Simulation summary

[r²SCAN+rVV10] Bi₂NSbSr₆ (space group P2₁/c): atomic volume = 35 Å3/atom
[r²SCAN+rVV10] BiCa₈Sb₅ (space group I4̄): atomic volume = 30 Å3/atom
[DFT (r2SCAN)] AuGe₂ (space group Pnnm): atomic volume = 20 Å3/atom
[DFT (r2SCAN)] ZrTiO4 (space group P1): atomic volume = 11 Å3/atom
[DFT (r2SCAN)] NpO₆RbTa (space group Imma): atomic volume = 17 Å3/atom
[DFT (r2SCAN)] CuSi (space group Immm): atomic volume = 14 Å3/atom
[DFT (r2SCAN)] AgIn₃Zr₄ (space group I4/mmm): atomic volume = 21 Å3/atom
[DFT (r2SCAN)] Am₂O₇Zr₂ (space group Fd3̄m): atomic volume = 14 Å3/atom
[DFT (r2SCAN)] O₉SrV₃ (space group C222₁): atomic volume = 17 Å3/atom
[DFT (r2SCAN)] AgBi₂In₈ (space group C2/m): atomic volume = 28 Å3/atom
[DFT (r2SCAN)] AgPtSc₂ (space group P4/mmm): atomic volume = 19 Å3/atom
[DFT (r2SCAN)] AsCoTe (space group Pmn2₁): atomic volume = 18 Å3/atom
[r²SCAN+rVV10] Br₂Ge₂S₃ (space group P1̄): atomic volume = 28 Å3/atom
[DFT (r2SCAN)] CsBaVO4 (space group Pnma): atomic volume = 18 Å3/atom
[DFT (r2SCAN)] B₂Ir₅Sc₂Ti (space group P4/mbm): atomic volume = 14 Å3/atom
[r²SCAN+U] NiO₉P₂Sb (space group Pnma): atomic volume = 13 Å3/atom
[DFT (r2SCAN)] HfTiZn₂ (space group P4/mmm): atomic volume = 16 Å3/atom
[DFT (r2SCAN)] CaGe₂LaPd (space group C2/m): atomic volume = 23 Å3/atom
[DFT (r2SCAN)] CuY₈Zn₂ (space group C2/m): atomic volume = 27 Å3/atom
[DFT (r2SCAN)] B₄CoSc (space group Pbam): atomic volume = 9 Å3/atom
[DFT (r2SCAN)] ClF₄Na (space group I4̄m2): atomic volume = 15 Å3/atom
[r²SCAN+U] CrLaMoO₆ (space group P3̄1c): atomic volume = 13 Å3/atom
[DFT (r2SCAN)] FeMnPd₄ (space group Cmmm): atomic volume = 14 Å3/atom
[r²SCAN+rVV10] BiSbSr₂Zn (space group Cmc2₁): atomic volume = 32 Å3/atom
[DFT (r2SCAN)] Al₈Co₂Sm (space group Pbam): atomic volume = 16 Å3/atom
[DFT (r2SCAN)] AlBa₃Zn₃ (space group C2/m): atomic volume = 32 Å3/atom
[DFT (r2SCAN)] YPd6Ge4 (space group P-6m2): atomic volume = 16 Å3/atom
[r²SCAN+U+rVV10] I₆Mg₂Mn (space group P3̄1m): atomic volume = 34 Å3/atom
[r²SCAN+rVV10] Ba₂Bi₂Hg (space group Cmc2₁): atomic volume = 39 Å3/atom
[DFT (r2SCAN)] CuV₂ (space group P2₁/m): atomic volume = 13 Å3/atom
[r²SCAN+rVV10] Bi₄CuLa₂Ni (space group P4̄m2): atomic volume = 26 Å3/atom
[r²SCAN+rVV10] Ca₂S₆Tl₃U (space group C2/m): atomic volume = 26 Å3/atom